Relaxed structures from a DFT study of these cases:
- an O vacancy with added S near the interface of amorphous SiO2 on amorphous InGaZnO4
- an O vacancy near the interface of amorphous SiO2 on amorphous InGaZnO4

They can include metastable forms and reference structures, such as a clean host or a free molecule. Learned potentials proposed many of the starting structures, and made any amorphous part.

A periodic cell (Ga20In20O149SSi35Zn20, charge +3, net moment 1 μB), relaxed in r2SCAN:
245
Lattice="11 0 0 0 11 0 0 0 26.3236" pbc="T T T"
Si 9.314 10.112 0.117
O 4.705 10.257 0.145
O 7.622 9.982 0.23
O 6.714 1.887 0.43
O 9.788 0.564 0.501
Zn 0.471 5.773 0.501
O 1.564 7.461 0.537
Zn 8.819 2.14 0.552
O 4.649 3.748 0.579
Ga 6.251 0.154 0.74
O 2.143 2.496 0.73
O 2.04 10.396 0.842
In 5.418 5.786 0.893
O 9.57 6.006 0.962
O 6.642 7.464 1.144
O 10.02 9.053 1.161
In 8.647 7.574 1.812
Zn 3.002 3.869 1.933
Ga 0.897 8.767 1.855
O 9.027 3.236 2.13
O 1.05 4.726 2.149
In 1.836 1.021 2.185
O 5.989 10.826 2.516
O 4.258 5.434 2.643
Zn 4.54 9.437 2.636
Ga 10.658 3.624 2.809
O 2.667 8.504 2.846
O 10.924 7.547 3.092
O 5.936 2.87 3.153
O 0.666 10.275 3.2
O 0.459 2.068 3.38
Zn 7.791 2.499 3.354
O 3.45 10.974 3.364
O 3.148 2.565 3.453
O 8.102 8.566 3.586
Zn 0.755 5.93 3.737
Zn 3.642 7.011 3.65
Ga 5.467 4.526 3.773
O 6.948 5.627 3.844
Zn 7.384 10.331 3.804
In 4.98 1.251 4.025
O 8.5 0.882 4.172
Ga 2.205 9.873 4.155
O 5.066 8.275 4.268
O 10.281 4.605 4.41
In 10.578 0.632 4.641
Zn 6.791 7.436 4.635
In 9.851 8.242 4.747
O 2.338 6.202 4.871
Ga 2.464 2.241 5.139
In 8.315 4.896 5.292
O 6.172 10.95 5.298
O 1.663 0.596 5.484
O 4.715 4.691 5.462
O 7.179 3.143 5.554
O 8.48 6.925 5.817
O 2.542 9.093 5.756
O 10.032 9.972 5.816
Zn 5.038 9.414 5.939
O 4.161 1.888 5.99
O 1.732 3.636 6.101
O 0.059 7.184 6.133
Zn 10.792 3.715 6.168
Ga 1.832 7.492 6.231
In 7.878 1.234 6.285
O 10.025 1.927 6.253
Ga 3.037 4.989 6.274
Ga 5.512 3.473 6.7
O 6.255 8.179 6.949
O 9.365 4.75 7.236
In 2.065 10.597 7.321
O 2.781 6.477 7.41
Ga 9.764 6.635 7.384
O 6.107 1.915 7.641
O 6.565 4.822 7.641
O 4.213 10.127 7.645
Zn 5.876 6.525 7.709
Zn 10.322 9.67 7.703
Ga 4.567 0.952 7.763
O 3.85 4.029 7.778
O 7.748 10.817 7.907
Ga 7.491 9.009 8.036
Zn 10.426 1.765 8.223
O 9.149 8.224 8.233
O 1.361 8.809 8.273
O 0.338 0.123 8.465
O 2.866 1.331 8.53
O 8.571 2.243 8.48
Ga 7.898 3.961 8.615
Ga 2.531 3.152 8.667
O 0.022 6.191 8.768
O 0.686 3.289 8.872
Ga 7.072 1.16 9.219
In 1.781 7.049 9.261
O 4.736 7.209 9.264
Ga 10.685 4.637 9.649
O 5.192 0.575 9.732
O 6.872 8.889 9.809
O 8.871 4.883 9.932
In 4.856 9.469 9.857
O 6.71 3.152 9.965
S 3.946 6.036 9.981
Zn 0.997 9.774 10.046
O 3.318 3.257 10.473
In 3.312 1.123 10.83
O 2.981 10.058 10.782
O 7.766 0.529 10.861
Zn 5.231 3.996 10.92
O 10.373 10.282 10.926
O 1.391 8.049 11.127
In 8.431 9.517 11.089
O 6.35 5.858 11.233
O 0.439 4.964 11.327
O 9.86 2.485 11.386
Ga 8.147 5.716 11.427
In 7.82 2.478 11.628
Zn 1.84 3.662 11.669
Ga 10.641 0.89 11.8
O 9.062 7.283 11.781
O 1.369 1.642 11.861
O 4.865 8.47 12.075
O 5.846 2.667 12.448
In 0.277 6.875 12.417
Ga 5.441 6.726 12.534
Zn 10.24 3.913 12.703
O 8.144 4.34 12.723
In 2.727 8.907 12.743
O 3.662 1.21 12.957
O 4.4 5.345 13.025
O 7.686 9.395 13.154
O 9.972 0.107 13.425
O 6.031 0.2 13.424
O 2.244 6.807 13.39
Si 5.142 1.567 13.489
O 2.235 4.05 13.527
Ga 5.788 9.346 13.534
Zn 8.765 7.887 13.679
O 10.621 8.459 13.731
O 1.46 10.342 13.732
O 10.348 5.584 13.767
Si 3.014 5.435 13.909
Zn 7.987 0.159 14.023
In 1.893 1.869 14.034
O 10.854 2.679 14.128
O 6.323 7.404 14.096
Si 10.937 9.984 14.165
O 8.232 2.068 14.294
In 6.748 3.642 14.392
O 4.131 9.279 14.479
O 5.228 2.324 14.876
Si 9.592 2.556 15.113
Si 9.763 5.526 15.258
O 8.527 6.668 15.264
O 3.365 5.579 15.474
Si 6.856 6.646 15.484
O 9.095 4.067 15.56
O 6.339 5.171 15.565
O 10.457 10.106 15.723
O 2.087 2.079 16.002
Si 4.085 9.754 16.068
O 5.494 10.558 16.201
O 10.929 5.834 16.273
O 9.883 1.602 16.361
O 2.785 10.62 16.399
O 7.981 10.861 16.405
Si 9.596 0.042 16.725
O 6.494 7.511 16.771
Si 3.554 5.094 17.014
O 4.379 3.725 17.083
O 4.133 8.536 17.103
Si 6.564 0.209 17.225
Si 2.476 1.044 17.158
O 6.33 1.803 17.382
O 2.058 4.967 17.639
Si 0.556 5.557 17.738
Si 5.206 7.546 17.799
O 4.451 6.136 17.883
O 3.814 1.399 18.015
Si 4.973 2.529 17.972
O 1.277 0.896 18.222
O 9.947 10.732 18.248
O 0.563 7.032 18.387
O 10.573 4.543 18.523
O 6.53 10.53 18.683
Si 10.952 0.703 19.111
O 5.811 8.079 19.202
O 10.092 2.057 19.305
O 5.385 3.094 19.429
O 2.637 8.09 19.66
Si 10.343 3.568 19.799
Si 1.183 7.394 19.821
Si 5.922 9.584 19.857
O 4.394 9.941 20.268
O 3.134 4.005 20.395
O 0.335 0.053 20.519
O 1.356 6.016 20.631
O 0.219 8.421 20.604
O 0.672 3.501 20.697
Si 4.71 3.854 20.679
O 9.107 4.11 20.711
O 5.265 5.366 20.877
Si 3.388 8.841 20.892
Si 1.802 4.55 21.109
O 6.762 9.723 21.218
Si 0.68 9.756 21.41
O 2.263 9.627 21.746
O 4.125 7.688 21.775
O 4.943 3.009 22.034
Si 5.053 6.404 22.101
Si 8.823 3.958 22.298
O 6.53 6.939 22.436
O 7.519 3.059 22.557
O 1.978 4.653 22.702
Si 6.785 10.354 22.739
O 6.091 0.815 22.788
O 10.893 9.85 22.796
O 8.952 8.044 22.859
Si 6.098 2.407 22.985
O 10.165 3.379 22.987
O 8.366 10.611 23.039
O 8.587 5.403 23.068
Si 7.904 6.888 23.239
O 4.405 5.566 23.363
Si 9.464 9.495 23.412
O 6.125 9.388 23.839
Si 2.958 5.027 23.912
O 5.748 2.803 24.524
Si 10.581 3.396 24.554
O 2.368 6.302 24.747
O 0.749 2.311 24.809
O 2.994 3.665 24.812
O 7.616 6.94 24.849
O 9.663 9.463 25.007
O 10.917 4.888 25.143
O 2.812 9.062 25.095
O 2.986 0.886 25.171
O 9.138 3.138 25.296
Si 2.249 2.343 25.429
In 8.717 5.233 25.597
In 6.203 8.445 25.621
Si 2.757 7.545 25.713
Si 3.116 10.438 25.928
Si 5.938 3.19 26.078
O 4.317 7.275 26.185
O 6.874 4.531 26.266

A periodic cell (Ga20In20O149SSi35Zn20, charge +3, net moment 1 μB), relaxed in r2SCAN:
245
Lattice="11 0 0 0 11 0 0 0 26.3236" pbc="T T T"
Si 9.307 10.101 0.114
O 4.703 10.259 0.149
O 7.615 9.966 0.191
O 6.724 1.891 0.397
O 9.764 0.555 0.501
Zn 0.45 5.77 0.543
O 1.529 7.468 0.494
Zn 8.827 2.15 0.59
O 4.655 3.735 0.577
Ga 6.27 0.163 0.701
O 2.169 2.504 0.751
In 5.388 5.787 0.842
O 2.024 10.407 0.818
O 9.541 6.013 0.978
O 6.584 7.485 1.155
O 9.99 9.045 1.18
In 8.595 7.566 1.826
Ga 0.886 8.753 1.822
Zn 3.005 3.878 1.964
In 1.876 1.012 2.191
O 9.054 3.222 2.172
O 1.057 4.725 2.175
O 6.068 10.81 2.481
O 4.311 5.421 2.639
Zn 4.65 9.387 2.562
O 2.768 8.468 2.723
Ga 10.69 3.597 2.846
O 6.024 2.848 3.148
O 10.98 7.547 3.091
O 0.744 10.244 3.193
O 3.518 10.961 3.298
O 0.504 2.041 3.38
Zn 7.896 2.457 3.463
O 3.193 2.584 3.499
Zn 3.702 7.02 3.637
O 8.121 8.506 3.631
Ga 5.546 4.516 3.722
Zn 0.742 5.921 3.794
Zn 7.47 10.298 3.754
In 5.053 1.216 3.959
O 7.012 5.596 3.964
Ga 2.32 9.774 4.04
O 8.64 0.783 4.187
O 5.134 8.269 4.241
O 10.348 4.525 4.486
In 10.706 0.581 4.667
O 2.391 6.185 4.825
Zn 6.819 7.397 4.803
In 9.893 8.207 4.757
Ga 2.604 2.236 5.207
O 6.273 10.947 5.242
O 4.787 4.544 5.436
In 8.365 4.879 5.44
O 1.764 0.628 5.502
O 7.405 2.97 5.464
O 2.617 9.047 5.646
O 8.551 6.922 5.882
Zn 5.121 9.461 5.878
O 10.151 9.915 5.858
O 4.322 1.913 5.99
O 0.125 7.002 6.025
Ga 3.137 5.035 6.106
Zn 10.897 3.645 6.223
In 8.032 1.046 6.315
O 10.176 1.834 6.326
Ga 1.824 7.549 6.312
O 1.932 3.591 6.36
Ga 5.775 3.262 6.478
O 6.203 8.103 6.954
O 9.55 4.72 7.298
O 2.998 6.484 7.307
In 2.113 10.545 7.27
Ga 9.9 6.603 7.404
O 6.752 4.564 7.47
O 4.214 10.157 7.511
O 6.214 1.776 7.632
Ga 4.619 0.917 7.805
Zn 10.369 9.573 7.755
O 3.992 4.07 7.914
Zn 4.846 7.16 7.876
O 1.341 8.665 7.936
O 7.823 10.654 7.948
Ga 7.483 8.825 8.089
Zn 10.501 1.653 8.309
O 9.2 8.122 8.29
O 2.889 1.359 8.445
O 8.646 2.116 8.5
O 0.441 -0.001 8.567
Ga 2.441 3.124 8.599
Ga 7.943 3.827 8.667
O 0.32 6.188 8.734
O 0.635 3.25 8.919
S 4.888 5.062 8.877
Ga 7.137 1.063 9.228
In 2.021 7.222 9.299
O 3.993 7.714 9.531
Ga 10.709 4.713 9.601
O 5.145 0.544 9.748
O 8.88 4.931 9.879
O 6.853 8.803 9.856
O 6.775 3.036 10
In 4.833 9.484 10.067
Zn 0.981 9.877 10.178
O 3.215 3.255 10.429
O 7.695 0.447 10.909
In 3.261 1.182 10.865
O 2.858 10.169 10.911
Zn 5.231 3.958 10.954
O 10.312 10.306 11.004
O 6.27 5.892 11.128
O 1.329 8.093 11.111
In 8.399 9.461 11.13
O 0.364 4.981 11.336
O 9.782 2.466 11.431
Ga 8.07 5.716 11.367
In 7.763 2.381 11.719
Zn 1.778 3.694 11.653
O 8.993 7.281 11.78
Ga 10.591 0.905 11.89
O 1.305 1.681 11.913
O 4.823 8.556 12.142
Ga 5.363 6.776 12.416
In 0.219 6.894 12.394
O 5.77 2.661 12.45
Zn 10.158 3.947 12.679
O 8.047 4.361 12.689
In 2.67 8.957 12.797
O 4.317 5.396 12.907
O 3.603 1.239 13.006
O 7.643 9.397 13.227
O 2.182 6.853 13.381
O 9.92 0.13 13.511
O 5.977 0.211 13.473
Si 5.087 1.577 13.529
O 2.188 4.093 13.511
Ga 5.751 9.345 13.617
Zn 8.718 7.872 13.692
O 10.568 8.47 13.728
O 10.273 5.611 13.764
O 1.401 10.355 13.788
Si 2.976 5.477 13.863
O 6.249 7.373 14.048
Zn 7.931 0.147 14.11
In 1.841 1.939 14.057
O 10.799 2.73 14.127
Si 10.883 9.982 14.211
O 8.179 2.084 14.268
In 6.711 3.682 14.392
O 4.08 9.284 14.539
O 5.205 2.363 14.897
Si 9.537 2.57 15.101
Si 9.694 5.54 15.257
O 8.453 6.674 15.27
O 3.371 5.606 15.422
Si 6.775 6.66 15.457
O 9.023 4.076 15.555
O 6.277 5.182 15.592
O 10.406 10.074 15.772
O 2.042 2.137 16.024
Si 4.025 9.79 16.113
O 5.442 10.585 16.229
O 9.837 1.604 16.339
O 10.852 5.854 16.279
O 2.732 10.673 16.419
O 7.935 10.879 16.405
Si 9.554 0.051 16.738
O 6.402 7.571 16.712
Si 3.527 5.122 16.97
O 4.345 3.752 17.069
Si 6.523 0.231 17.241
Si 2.429 1.097 17.176
O 4.063 8.596 17.176
O 6.294 1.824 17.387
O 2.024 4.993 17.576
Si 0.524 5.575 17.723
Si 5.157 7.58 17.794
O 4.41 6.165 17.854
O 3.771 1.445 18.031
Si 4.94 2.564 17.965
O 1.224 0.944 18.233
O 9.893 10.767 18.267
O 0.555 7.044 18.384
O 10.562 4.556 18.529
O 6.513 10.55 18.695
Si 10.906 0.733 19.126
O 5.806 8.085 19.19
O 10.039 2.083 19.327
O 5.376 3.138 19.412
O 2.631 8.076 19.681
Si 10.326 3.59 19.81
Si 1.168 7.396 19.825
Si 5.912 9.586 19.86
O 4.386 9.94 20.275
O 3.123 4.028 20.379
O 0.304 0.07 20.523
O 1.319 6.017 20.638
O 0.207 8.435 20.594
O 0.666 3.494 20.692
Si 4.699 3.882 20.668
O 9.112 4.153 20.739
O 5.247 5.396 20.873
Si 3.375 8.847 20.904
Si 1.788 4.552 21.103
O 6.76 9.721 21.217
Si 0.662 9.77 21.404
O 2.246 9.646 21.739
O 4.117 7.707 21.8
O 4.945 3.027 22.013
Si 5.044 6.418 22.11
Si 8.826 3.969 22.321
O 6.525 6.941 22.448
O 7.521 3.066 22.559
O 1.978 4.638 22.694
Si 6.771 10.359 22.737
O 6.088 0.826 22.766
O 10.879 9.858 22.791
O 8.947 8.043 22.865
Si 6.093 2.417 22.969
O 10.166 3.389 23.011
O 8.579 5.406 23.109
O 8.349 10.602 23.064
Si 7.895 6.896 23.256
O 4.4 5.568 23.365
Si 9.459 9.493 23.421
O 6.086 9.403 23.83
Si 2.945 5.039 23.904
O 5.731 2.809 24.506
Si 10.583 3.4 24.58
O 2.342 6.331 24.696
O 0.755 2.32 24.839
O 2.984 3.695 24.83
O 7.604 6.96 24.865
O 9.687 9.452 25.012
O 2.807 9.081 25.076
O 3.002 0.907 25.175
O 10.917 4.894 25.169
O 9.142 3.139 25.322
Si 2.26 2.361 25.448
In 8.717 5.24 25.598
In 6.175 8.453 25.608
Si 2.729 7.559 25.679
Si 3.114 10.45 25.92
Si 5.939 3.191 26.059
O 4.289 7.273 26.148
O 6.863 4.543 26.237

A periodic cell (Ga20In20O149SSi35Zn20, charge +2), relaxed in r2SCAN:
245
Lattice="11 0 0 0 11 0 0 0 26.3236" pbc="T T T"
O 6.861 4.558 0.01
Si 9.302 10.114 0.097
O 4.699 10.299 0.095
O 7.61 9.998 0.179
O 6.69 1.915 0.426
O 9.761 0.577 0.459
Zn 0.458 5.806 0.492
O 1.531 7.504 0.513
Zn 8.815 2.163 0.579
O 4.607 3.794 0.558
Ga 6.247 0.175 0.702
O 2.106 2.532 0.682
O 2.045 10.429 0.807
In 5.387 5.829 0.904
O 9.562 6.049 0.962
O 6.623 7.499 1.155
O 9.989 9.069 1.166
Ga 0.879 8.787 1.848
Zn 2.991 3.904 1.899
In 8.628 7.584 1.856
In 1.856 1.05 2.148
O 9.039 3.304 2.115
O 1.067 4.793 2.147
O 6.012 10.817 2.475
Zn 4.565 9.424 2.627
O 4.271 5.472 2.662
Ga 10.664 3.699 2.807
O 2.684 8.502 2.814
O 5.953 2.919 3.117
O 10.937 7.581 3.118
O 0.679 10.307 3.134
O 0.463 2.124 3.318
O 3.142 2.552 3.348
O 3.481 10.966 3.329
Zn 7.824 2.633 3.408
O 8.119 8.584 3.612
Zn 3.631 7.033 3.706
Ga 5.526 4.578 3.756
Zn 0.801 5.982 3.771
Zn 7.445 10.368 3.751
In 5.02 1.259 3.947
O 7.006 5.682 3.866
O 8.519 0.944 4.108
Ga 2.21 9.88 4.109
O 5.091 8.283 4.261
O 10.3 4.68 4.418
In 10.582 0.681 4.56
Zn 6.812 7.464 4.72
In 9.882 8.268 4.792
O 2.352 6.233 4.944
Ga 2.473 2.254 5.046
O 6.245 10.969 5.247
O 1.654 0.614 5.362
O 4.756 4.698 5.428
In 8.347 5.025 5.398
O 7.283 3.212 5.478
O 2.417 9.084 5.709
O 4.178 1.925 5.836
O 9.995 10.053 5.768
O 8.49 7.053 5.898
Zn 5.138 9.406 5.886
O 1.784 3.631 6.068
Zn 10.84 3.771 6.149
In 7.908 1.268 6.235
O 10.083 1.977 6.19
O 0.075 7.25 6.221
Ga 3.1 4.97 6.264
Ga 1.854 7.507 6.395
Ga 5.616 3.554 6.67
O 6.104 8.036 7.068
In 1.908 10.598 7.206
O 9.481 4.865 7.29
O 4.186 10.239 7.375
O 6.133 1.905 7.498
O 2.816 6.37 7.472
Ga 9.878 6.754 7.548
Ga 4.498 1.065 7.561
O 6.676 4.872 7.56
Zn 9.81 10.017 7.691
O 3.939 3.975 7.761
O 7.796 10.699 7.869
Ga 7.349 8.881 8.08
Zn 10.465 1.825 8.174
Zn 5.726 6.44 8.184
O 2.762 1.297 8.272
O 8.564 2.223 8.314
O 1.696 8.805 8.315
O 0.222 0.079 8.403
O 9.086 8.278 8.389
Ga 2.525 3.093 8.53
Ga 8.005 3.991 8.558
O 0.699 3.334 8.752
O 0.226 6.348 8.892
Ga 7.021 1.208 9.15
In 2.191 7.08 9.362
O 4.334 7.503 9.426
In 4.523 9.652 9.396
O 5.101 0.679 9.546
Ga 10.854 4.723 9.617
O 6.788 3.124 9.858
O 6.612 8.963 9.853
O 9.046 4.718 9.952
Zn 0.969 9.674 9.962
O 6.737 6.272 10.111
O 3.264 3.079 10.327
O 7.811 0.571 10.721
O 2.883 10.086 10.705
Zn 5.19 3.585 10.75
In 3.218 1.08 10.93
Ga 5.564 7.438 10.858
In 8.423 9.546 10.931
O 10.408 10.218 10.908
Ga 8.122 5.751 11.202
O 1.522 7.945 11.18
O 0.617 4.958 11.313
O 9.89 2.438 11.449
In 7.862 2.507 11.624
Zn 2.309 4.102 11.652
S 4.337 5.51 11.722
O 9.066 7.244 11.722
Ga 10.671 0.815 11.809
O 1.36 1.569 11.94
O 4.891 8.589 12.117
O 5.806 2.326 12.211
In 0.218 6.875 12.404
O 7.659 4.495 12.49
Zn 10.633 3.794 12.624
In 2.799 8.822 12.792
O 7.682 9.44 12.871
O 3.678 1.087 13.03
O 9.995 0.059 13.434
O 4.512 5.459 13.366
Si 5.187 1.481 13.485
O 2.18 6.768 13.529
O 2.308 4.061 13.593
Zn 8.598 7.872 13.615
Ga 5.837 9.21 13.617
O 6.025 0.103 13.692
O 10.26 5.452 13.652
O 10.496 8.376 13.737
Zn 7.996 0.157 13.8
O 1.44 10.175 13.753
In 1.905 1.811 14.016
O 8.222 2.113 14.045
Si 2.972 5.47 14.116
O 10.898 2.642 14.17
Si 10.905 9.88 14.171
In 6.693 3.859 14.282
O 6.719 7.77 14.478
O 4.112 9.166 14.54
O 5.275 2.479 14.723
Si 9.526 2.506 14.998
Si 9.814 5.421 15.207
O 8.714 6.615 15.445
O 9.035 4.005 15.473
O 6.38 5.314 15.578
O 3.343 5.586 15.656
Si 7.056 6.734 15.692
O 10.417 10.035 15.724
O 2.192 1.904 15.97
O 0.105 5.544 16.138
Si 4.076 9.603 16.128
O 9.733 1.533 16.25
O 5.398 10.521 16.29
O 7.915 10.746 16.439
O 2.755 10.407 16.566
Si 9.52 10.98 16.684
O 4.397 3.65 17.109
O 6.704 7.353 17.128
O 4.265 8.347 17.105
Si 2.488 0.906 17.179
Si 3.589 5.027 17.161
Si 6.526 0.126 17.257
O 6.311 1.726 17.413
Si 0.585 5.452 17.683
O 2.09 4.862 17.776
Si 5.294 7.423 17.945
Si 4.961 2.442 18.006
O 3.797 1.319 18.058
O 4.501 6.024 18.059
O 1.243 0.892 18.203
O 0.559 6.972 18.245
O 9.908 10.732 18.213
O 10.535 4.525 18.49
O 6.497 10.46 18.726
Si 10.91 0.693 19.072
O 10.061 2.052 19.284
O 5.75 8.027 19.379
O 5.345 3.022 19.47
O 2.587 8.09 19.573
Si 1.133 7.381 19.694
Si 10.31 3.561 19.775
Si 5.872 9.568 19.922
O 4.336 9.932 20.305
O 3.112 4.023 20.422
O 0.281 0.04 20.485
O 1.302 6.026 20.545
O 0.147 8.409 20.456
O 0.639 3.514 20.679
Si 4.683 3.821 20.699
O 9.072 4.103 20.686
Si 3.319 8.798 20.845
O 5.286 5.316 20.894
Si 1.758 4.581 21.08
Si 0.601 9.709 21.329
O 6.716 9.768 21.27
O 4.029 7.623 21.721
O 2.172 9.55 21.698
O 4.886 2.984 22.064
Si 5.009 6.387 22.077
Si 8.775 3.963 22.271
O 6.46 6.972 22.436
O 7.478 3.05 22.523
O 1.907 4.737 22.674
O 10.82 9.793 22.718
Si 6.74 10.369 22.792
O 6.053 0.828 22.885
O 8.882 8.038 22.863
Si 6.064 2.425 23.011
O 10.115 3.4 22.976
O 8.516 5.405 23.029
O 8.322 10.61 23.105
Si 7.835 6.881 23.233
O 4.363 5.564 23.346
Si 9.422 9.476 23.412
Si 2.907 5.054 23.887
O 6.063 9.379 23.854
O 5.746 2.885 24.536
Si 10.534 3.414 24.542
O 2.342 6.323 24.748
O 0.704 2.326 24.775
O 2.946 3.678 24.757
O 7.56 6.919 24.845
O 9.688 9.446 24.999
O 2.957 0.911 25.123
O 10.879 4.904 25.139
O 2.801 9.086 25.064
O 9.098 3.156 25.297
Si 2.208 2.361 25.389
In 8.689 5.251 25.622
In 6.178 8.456 25.633
Si 2.733 7.577 25.7
Si 3.11 10.469 25.89
Si 5.919 3.23 26.099
O 4.288 7.304 26.184

A periodic cell (Ga20In20O149SSi35Zn20, charge +1, net moment 1 μB), relaxed in r2SCAN:
245
Lattice="11 0 0 0 11 0 0 0 26.3236" pbc="T T T"
Si 9.311 10.094 0.105
O 4.734 10.299 0.066
O 7.618 9.984 0.17
O 9.762 0.564 0.445
O 6.718 1.914 0.417
O 1.544 7.495 0.5
Zn 8.841 2.164 0.603
O 4.634 3.776 0.567
Zn 0.452 5.804 0.551
Ga 6.275 0.174 0.696
O 2.151 2.517 0.704
O 2.078 10.429 0.789
In 5.404 5.821 0.909
O 9.547 6.045 0.976
O 6.631 7.499 1.159
O 9.996 9.056 1.179
Zn 3.01 3.902 1.929
In 8.627 7.583 1.888
Ga 0.917 8.752 1.865
In 1.892 1.022 2.162
O 9.067 3.27 2.166
O 1.084 4.769 2.174
O 6.058 10.813 2.464
Zn 4.62 9.4 2.637
O 4.309 5.449 2.671
Ga 10.708 3.654 2.842
O 2.725 8.48 2.804
O 6.014 2.906 3.14
O 10.984 7.511 3.084
O 0.735 10.272 3.121
O 0.484 2.067 3.321
O 3.517 10.955 3.289
O 3.162 2.568 3.392
Zn 7.87 2.547 3.452
Zn 3.677 7.029 3.729
O 8.182 8.58 3.664
Ga 5.566 4.567 3.77
Zn 7.431 10.329 3.8
In 5.045 1.246 3.932
O 7.034 5.68 3.9
Zn 0.84 5.944 3.861
Ga 2.262 9.859 4.114
O 8.577 0.866 4.18
O 5.148 8.268 4.23
O 10.387 4.578 4.483
In 10.653 0.64 4.612
Zn 6.857 7.458 4.837
In 9.985 8.216 4.779
O 2.432 6.187 4.949
Ga 2.554 2.247 5.106
O 6.203 10.956 5.231
O 1.763 0.593 5.34
O 4.788 4.662 5.45
In 8.425 4.99 5.356
O 7.324 3.191 5.525
O 2.616 9.034 5.688
O 4.28 1.968 5.837
O 10.541 9.897 5.772
O 8.609 7.003 5.86
Zn 5.082 9.384 5.89
O 0.192 7.058 6.13
In 7.935 1.255 6.285
O 10.124 1.894 6.27
O 1.883 3.582 6.252
Zn 10.874 3.693 6.29
Ga 3.164 5.002 6.274
Ga 1.909 7.538 6.503
Ga 5.67 3.529 6.669
O 6.239 8.012 6.905
In 1.948 10.521 7.186
O 9.47 4.818 7.279
Ga 4.494 1.056 7.549
O 6.159 1.857 7.538
O 2.958 6.359 7.488
Ga 9.983 6.683 7.505
O 4.264 10.224 7.458
O 8.127 10.586 7.533
O 6.637 4.91 7.594
Zn 9.999 9.883 7.64
O 4.032 3.876 7.91
Ga 7.498 8.891 7.915
O 2.728 1.283 8.083
Zn 5.77 6.583 8.203
O 1.62 8.671 8.188
Zn 10.371 1.692 8.291
O 9.191 8.18 8.308
O 8.511 2.252 8.404
Ga 2.37 3.036 8.378
O 0.31 0.023 8.451
Ga 8.002 4.054 8.56
O 0.552 3.29 8.712
O 0.331 6.241 8.826
Ga 6.883 1.462 9.302
O 4.386 7.689 9.33
In 2.248 7.046 9.411
In 4.701 9.742 9.526
O 5.019 0.824 9.61
Ga 10.796 4.708 9.643
O 6.779 9.188 9.614
Zn 4.841 3.879 9.836
O 6.657 3.294 9.884
O 8.976 4.869 9.916
Zn 0.939 9.711 9.981
O 3.025 2.991 10.209
O 6.619 6.415 10.187
O 2.868 10.13 10.669
O 7.663 0.715 10.792
In 8.359 9.685 10.902
O 10.328 10.377 10.861
In 3.218 1.106 10.996
Ga 5.196 7.197 10.971
S 3.74 5.511 11.107
O 1.417 8.044 11.137
Ga 8.044 5.864 11.198
O 9.733 2.536 11.449
O 0.47 4.948 11.351
Zn 1.984 3.765 11.655
O 9.052 7.313 11.699
Ga 10.572 0.943 11.835
In 7.683 2.646 11.768
O 1.287 1.704 11.961
O 4.834 8.634 12.039
O 5.664 2.472 12.343
In 0.165 6.901 12.387
O 7.548 4.654 12.507
Zn 10.4 3.881 12.68
In 2.721 8.871 12.773
O 7.625 9.506 12.844
O 3.579 1.076 13.086
O 4.453 5.524 13.291
O 9.942 0.091 13.415
O 2.12 6.81 13.47
Si 5.086 1.513 13.557
O 2.248 4.073 13.565
Zn 8.554 7.92 13.574
Ga 5.795 9.234 13.567
O 5.943 0.134 13.686
O 10.174 5.532 13.682
O 10.45 8.419 13.725
O 1.389 10.223 13.728
Zn 7.928 0.225 13.781
In 5.997 4.156 13.944
O 8.16 2.138 14.022
Si 2.946 5.498 14.007
In 1.827 1.91 14.078
Si 10.855 9.924 14.149
O 10.797 2.671 14.161
O 6.668 7.765 14.39
O 4.074 9.18 14.506
O 5.089 2.498 14.807
Si 9.411 2.562 15.005
Si 9.735 5.469 15.241
O 6.341 5.317 15.53
O 8.647 6.675 15.474
O 9.038 4.046 15.554
O 3.271 5.585 15.584
Si 6.989 6.749 15.635
O 10.395 10.082 15.711
O 2.056 1.988 16.042
Si 4.027 9.646 16.087
O 9.655 1.567 16.247
O 0.041 5.654 16.153
O 5.367 10.529 16.276
O 7.88 10.74 16.434
O 2.72 10.491 16.489
Si 9.48 0.014 16.664
O 6.597 7.412 17.047
O 4.354 3.693 17.104
Si 3.528 5.059 17.098
O 4.158 8.407 17.097
Si 6.495 0.142 17.237
Si 2.444 0.95 17.186
O 6.284 1.74 17.391
O 2.042 4.89 17.743
Si 0.543 5.494 17.675
Si 5.21 7.47 17.892
O 3.774 1.355 18.036
Si 4.941 2.477 17.966
O 4.422 6.071 18.001
O 9.875 10.754 18.196
O 1.249 0.851 18.265
O 0.542 6.995 18.288
O 10.512 4.557 18.502
O 6.468 10.489 18.716
Si 10.878 0.688 19.076
O 10.054 2.065 19.282
O 5.694 8.053 19.332
O 5.345 3.044 19.436
O 2.583 8.114 19.597
Si 1.14 7.383 19.726
Si 10.301 3.574 19.77
Si 5.853 9.582 19.9
O 4.331 9.964 20.324
O 3.105 3.98 20.426
O 0.203 0.026 20.501
O 0.15 8.392 20.509
O 1.344 6.027 20.569
O 0.628 3.521 20.677
Si 4.686 3.826 20.673
O 9.074 4.104 20.708
O 5.243 5.342 20.859
Si 3.316 8.829 20.861
Si 1.764 4.565 21.083
O 6.716 9.754 21.247
Si 0.588 9.716 21.349
O 4.035 7.656 21.74
O 2.167 9.593 21.703
O 4.934 2.999 22.039
Si 5.001 6.398 22.06
Si 8.797 3.954 22.293
O 6.47 6.948 22.409
O 7.516 3.021 22.552
O 1.917 4.703 22.681
O 10.828 9.788 22.75
Si 6.741 10.352 22.772
O 6.058 0.816 22.867
O 8.887 8.024 22.859
Si 6.084 2.414 23.003
O 10.142 3.411 23.003
O 8.519 5.394 23.053
O 8.322 10.59 23.096
Si 7.831 6.874 23.229
O 4.369 5.562 23.328
Si 9.422 9.461 23.421
O 6.069 9.357 23.833
Si 2.918 5.052 23.883
O 5.751 2.867 24.529
Si 10.562 3.427 24.57
O 2.354 6.335 24.72
O 0.731 2.339 24.805
O 2.969 3.69 24.776
O 7.549 6.921 24.839
O 9.683 9.417 25.006
O 2.986 0.918 25.114
O 2.828 9.083 25.055
O 10.901 4.919 25.164
O 9.127 3.164 25.326
Si 2.24 2.365 25.408
In 8.702 5.264 25.618
In 6.178 8.459 25.632
Si 2.746 7.573 25.689
Si 3.138 10.47 25.878
Si 5.937 3.223 26.091
O 4.3 7.289 26.176
O 6.872 4.559 26.31
